Simulation summary

At the PET-MAD-S 1.6 (machine-learned potential) level, a neutral C vacancy (site 1 of 2) in orthorhombic C3Nb2Zr (No. 71) (30-atom cell, from the pure elements) shows a formation energy of 0.55 eV.